{"formula": "clean C54-TiSi2(001)", "case": "surface Si atom (bonded to 2 Si and 3 Ti, and to 2 Si of the adsorbate; 0.1 Å below the adsorbate-free surface's top heavy atom) beside reacted Si2Cl6 (split into Cl2Si2 (on Si and Ti), 3 × Cl (on Ti) and Cl (on Si and Ti)), adsorption density 0.64 nm⁻²", "xc": "r²SCAN on r²SCAN+rVV10 geometries", "remark": "the thin slab distorts; the surface is metastable, as it has a lower form; other products may be lower", "Bader atomic charge q(Si) in the electronic ground state [e]": -0.38, "Bader charge on core-ionised Si, counting the hole's positive charge [e]": -1.25}
{"formula": "aqueous-phase ligand exchange between [MoO2(OH)2(H2O)] and C3H4O4 yielding [MoO2(C3H3O4)(OH)(H2O)] + H2O", "case": "ligand, in any protonation state: malonate", "xc": "ωB97M-V/SMD//B3LYP-D4 with 12 explicit outer waters plus a DLPNO-CCSD(T) correction found without them", "remark": "not checked against measurements, and ωB97M-V/SMD's mean absolute error on binding constants is 1.8 log units", "decimal logarithm of the equilibrium constant K at 25 °C": 4.4}
{"formula": "adsorbed CHICO on Ru(0001)", "xc": "detailed balance with unit sticking on r²SCAN+rVV10//rev-vdW-DF2", "remark": "the same calculation in rev-vdW-DF2 missed its lab check on binding energies; some starts fell apart, so it may be short-lived", "log₁₀ of the desorption rate coefficient in s⁻¹ at 200 °C": -20.4, "log₁₀ of the desorption rate coefficient in s⁻¹ at 300 °C": -13.6, "log₁₀ of the desorption rate coefficient in s⁻¹ at 400 °C": -8.9}
{"formula": "short-circuited metal-ferroelectric-metal capacitor with (001)-oriented Pca21 Hf0.5Zr0.5O2 and CoAl(110) electrodes", "case": "8 cation planes thick, ordered alloy, CsCl-type CoAl strained to fit the film, abrupt single-domain model, polarization counted from cubic fluorite, polarized from bottom to top, with one O moved from the film's outermost layer into the electrode at the bottom interface, one per 79 Å², neutral cell, planes counted from the interface that the polarization points away from", "xc": "r²SCAN+rVV10", "remark": "not checked against measurements; the electrode is strained by up to 6.9%", "defect-induced band-edge shift in cation plane 7 (referenced to EF) [eV]": 0.00, "defect-induced band-edge shift in cation plane 8 (referenced to EF) [eV]": -0.01}
{"formula": "a-HfO2 (6.7 OH/nm²)", "case": "reaction Hf(NMe2)4 → HfC8H24N4(H)* (in which the surface's O-H bond parts, with what it took from the surface in brackets; Hf(NMe2)4 = tetrakis(dimethylamido)hafnium) at a full inhibitor layer of (dimethylamino)trimethylsilane (bound by SiMe3(NMe2) + H* → SiC3H9* + C2H7N; 2.5 per nm²), 1.19 nm² supercell, gas pressure 10 Pa", "xc": "transition-state theory on r²SCAN+rVV10", "remark": "not checked against measurements; a product has no bond to the surface, and might desorb; one patch of a glass that a learned potential made; the product can fall back, so it assumes a further step that takes 1 s; with estimated vibrations", "log10 of the net rate per site in s⁻¹ at 150 °C, ignoring competing reactions": -13.6, "log10 of the net rate per site in s⁻¹ at 250 °C, ignoring competing reactions": -15.0, "log10 of the net rate per site in s⁻¹ at 350 °C, ignoring competing reactions": -15.9}
{"formula": "gas-phase electron-impact dissociative ionization LaCl + e⁻ → Cl⁺ + La + 2e⁻", "xc": "PBE0-D3(BJ)//ωB97X-D3(BJ)", "remark": "not checked against measurements; includes a large, rough spin-orbit shift; a ground state's spin is unsure; an atom's spin-orbit lowering may be too small", "thermodynamic threshold (T = 0 K) [eV]": 18.06}
{"formula": "the reaction SiN(C(CH3)(NCH3))(CH3)* → Me-amd* + Si* on Rh(111)", "case": "Me-amd: N,N'-dimethylacetamidinate", "xc": "RPBE//rev-vdW-DF2", "remark": "not checked against measurements", "reaction energy with each species adsorbed separately [eV]": 0.24}
{"formula": "bare TiN(100) surface", "case": "reaction [C4H7O]* + Ru(PhEt)(Et-chd) → [C4H7O]Ru(PhEt)* + Et-chd (Ru(PhEt)(Et-chd) = (1-ethyl-1,4-cyclohexadiene)(ethylbenzene)ruthenium) at a full inhibitor layer of butanal (bound by butanal → C4H7O* + ½ H2; 5.6 per nm²), less one molecule per cell,, 1.78 nm² supercell, gas pressure 10 Pa", "xc": "transition-state theory on r²SCAN+rVV10", "remark": "not checked against measurements; from a constrained structure, not a true saddle; the true top may be higher; with estimated vibrations", "kB T² d ln k/dT for the reaction from the adsorbed state at 250 °C [eV]": 2.81, "log10 A (s⁻¹), reaction from the adsorbed state, 250 °C": 13.9, "common logarithm of the forward reaction rate coefficient (per second, from the adsorbed state) at 250 °C": -13.2, "log10 of the reactive uptake coefficient at 250 °C": -26.1}
{"formula": "gas-phase ion-pair process e⁻ + RuF(OH) → RuF⁺ + OH⁻ + e⁻", "xc": "ωB97M-V//ωB97X-D3(BJ)", "remark": "not checked against measurements", "thermodynamic threshold (T = 0 K) [eV]": 10.54}
{"formula": "decomposition of adsorbed cyclo[C(CH3)(SiCl3)CHCHCHCH] to adsorbed cyclo[C(CH3)(SiCl2)CHCHCHCH] and adsorbed Cl on Si-terminated PtSi(011) (cell axes b < a < c)", "xc": "harmonic transition-state theory on rev-vdW-DF2", "remark": "this method missed its lab check on barriers", "log10 of the forward rate constant in s⁻¹ at 200 °C": 0.3, "log10 of the forward rate constant in s⁻¹ at 300 °C": 2.6, "log10 of the forward rate constant in s⁻¹ at 400 °C": 4.3, "log10 kb (s⁻¹ per site, unit coverages) at 300 °C": -9.5, "log10 of the fraction of gas-phase collisions with the surface that lead to reaction at 300 °C": -1.2}
{"formula": "wurtzite aluminum nitride", "case": "B_{Al}-v_{Al} associate, charge -2, spin 1/2, about C1 symmetry, nucleus: Al with 4 N at 1.87 to 1.95 Å, 1.95 Å from the atom with the most spin", "xc": "HSE", "remark": "the isotropic part lacks core polarization", "smallest-magnitude principal value of the ²⁷Al hyperfine tensor [MHz]": -24.0, "²⁷Al principal hyperfine constant Aii (middle in magnitude) [MHz]": -26.5, "largest-magnitude principal value of the ²⁷Al hyperfine tensor [MHz]": -27.0}
{"formula": "amorphous Ga-Zn-O with Ga:Zn = 1:2", "case": "Ga atom (bonded to 4 O at 1.82 to 1.89 Å), defect-free, melt-quenched sample 2", "xc": "LAK on r²SCAN geometries", "remark": "such values missed their lab check; a learned potential made the glass", "⁷¹Ga quadrupole coupling constant (C_Q) [MHz]": -10.9}
{"formula": "freestanding Ga2O3 membrane with (010) faces and 5 cation layers, taken from the β polymorph (C2/m)", "case": "indexed with a = 12.2 Å, b = 3.0 Å, c = 5.8 Å, no adsorbates", "xc": "r²SCAN+rVV10", "remark": "this method missed its lab check; it may have no barrier to the lower form; only metastable", "relaxation of the metal-layer spacing d_1,2 compared with the bulk crystal (first layer on the side with the higher vacuum energy level) [%]": 10.0, "relaxation of the metal-layer spacing d_2,3 compared with the bulk crystal (first layer on the side with the higher vacuum energy level) [%]": -8.3, "relaxation of the metal-layer spacing d_3,4 compared with the bulk crystal (first layer on the side with the higher vacuum energy level) [%]": 14.0, "relaxation of the metal-layer spacing d_4,5 compared with the bulk crystal (first layer on the side with the higher vacuum energy level) [%]": -28.1}
{"formula": "phosphorus-substituted Al0.75Sc0.25N in the wurtzite structure at an anion-site concentration of 8.33%", "case": "stress-free, one Al36Sc12P4N44 SQS, most favourable unconstrained ferroelectric reversal path identified in a cell of 48 f.u.", "xc": "LDA", "remark": "not checked against measurements", "barrier height for polarization switching [meV per formula unit]": 69.4}
{"formula": "gaseous Co(OMe)⁺", "case": "quartet, cation of: methoxocobalt", "xc": "ωB97X-D3(BJ)", "zero-point energy correction [eV]": 1.115, "lowest harmonic wavenumber ν̃_min [cm-1]": 93, "maximum harmonic vibrational wavenumber [cm-1]": 3150}
{"formula": "gaseous RuF5", "case": "10 Pa in 100 Pa N2", "xc": "PBE0-D3(BJ)", "remark": "not checked against measurements; a ground state's spin is unsure", "log10 of the equilibrium monomer fraction at 100 °C, per formula unit": -4.8, "log10 of the equilibrium monomer fraction at 200 °C, per formula unit": -2.1, "log10 of the equilibrium monomer fraction at 300 °C, per formula unit": -0.5, "log10 of the equilibrium monomer fraction at 400 °C, per formula unit": 0.0}